Computed values

L21 TiRu₂Ga / r²SCAN / mass per unit volume: 9.543 g/cm3 / average nearest-neighbor distance ⟨d_NN⟩: 2.624 Å / a: 6.060 Å / average distance from the Ti site to its 8 nearest neighbors: 2.624 Å